DFT results

HfTaAs2 (#187), (11-24)-oriented surface by r²SCAN+rVV10 -> work function 4.1 eV
MnNi4Be3 (#123), (111)-oriented surface by DFT (r2SCAN) -> work function 4.7 eV